First-principles data

Crystal, Space group, Case, Method, Remark, Result
baddeleyite (ZrO2), -, "Cu_Zr defect, total magnetic moment 3 μB for q = +2 and 2 μB for q = +1", DFT-HSE06, the same atoms are lower as another defect; the spin is unsure; the host itself traps this carrier about as well, transition level above valence band (+2/+1) 0.30 eV; transition level below conduction band (+2/+1) 4.99 eV
Al7BN8, Cm, "interstitial Mo, an ordered alloy", DFT-HSE06, a lower state may be missing; less sure for a partly filled d or f shell; a charge may not be stable; the host's gap may be too narrow; this method missed its lab check, transition level above valence band (+4/+3) 1.14 eV; transition level below conduction band (+4/+3) 3.91 eV; transition level above valence band (+3/+2) 1.31 eV; transition level below conduction band (+3/+2) 3.74 eV
Al_i in amorphous La2Hf2O7, -, averaged over the lowest-energy site in each cell, HSE06 on r2SCAN geometries, "not checked against measurements; a learned potential made the glass; charge or spin leaves the guest in some cells; a charge between them is left out, as it didn't stay on the guest", transition level above valence band (+3/+1) 4.26 eV
wurtzite GaN, P63mc, "Ca on Ga's site next to Cd on Ga's site, net spin 1 μB at charge -1 and 0 μB at charge -2, in a metastable form at charge -2", DD-r2SCAN, the pair isn't bound at some charges, transition level above valence band (-1/-2) 1.63 eV; transition level below conduction band (-1/-2) 2.06 eV
cubic La2O3, Ia-3, F_i defect, DFT-HSE06, r2SCAN misplaces the host's 4f levels; a lower state may be missing; the guest may have taken a host atom's site; the host's gap may be too narrow; this method missed its lab check, transition level above valence band (+1/-1) 1.19 eV; transition level below conduction band (+1/-1) 3.75 eV
C-type Sc2O3, -, "Va_Sc defect, scandium site having 6 oxygen neighbours, mean distance 2.12 Å, excess of spin-up over spin-down worth 1 μB at charge -2 and 0 μB at charge -3", DFT-r2SCAN, one charge is never the lowest (negative U); this method missed its lab check, transition level above valence band (-2/-3) 0.77 eV; transition level below conduction band (-2/-3) 3.67 eV
2H-MoTe2, P63/mmc, Pd on Mo's site, r2SCAN+rVV10 with HSE06 band edges, not converged with the cell's size; less sure for a partly filled d or f shell; a charge may not be stable, transition level above valence band (+2/+1) 0.22 eV; transition level below conduction band (+2/+1) 0.97 eV
rhombohedral TiBaO3, -, Pt_Ba defect, DFT-HSE06, "spin-orbit coupling matters here, and is left out; less sure for a partly filled d or f shell; a charge may not be stable; an unsure finite-size correction; the carriers may be the host's own; the host's gap is unsure", transition level above valence band (+6/+5) 0.25 eV; transition level below conduction band (+6/+5) 3.91 eV